Formula	System	Method	Remark	Solute segregation energy from its most stable site in bulk Rh to the most favourable segregation site (negative for exothermic segregation) [eV]
Mn at the Σ5 (310)[001] symmetric tilt grain boundary in fcc Rh	1.09 solute atoms per nm²	r²SCAN	this method missed its lab check; the functionals disagree on the sign	-0.15